Simulation summary

Formula & Case & Method & Remark & Intrinsic-atomic-orbital (IAO) charge of Hf (ground state) [e] \\
\hline
amorphous HfO₂/amorphous In₂O₃ heterostructure & Hf atom (bonded to 5 O at 2.03 to 2.37 Å and 1 N at 2.12 Å; bonded to the added N; 0.5 Å into the amorphous HfO2 from the interface) at an O vacancy with added N (charge -1; at the interface) in a stack & HSE & one small model of the interface & 1.58 \\
amorphous HfO₂/amorphous In₃GaZn₂O₈ heterostructure & Hf atom (bonded to 6 O at 2.00 to 2.27 Å; 3.1 Å from the defect's centre; 4.4 Å into the amorphous HfO2 from the interface) at an O vacancy (charge +2; 5.5 Å into the amorphous HfO2 from the interface) in a stack & HSE & one small model of the interface; includes a wider rearrangement of the stack; atoms move off their sites & 1.61 \\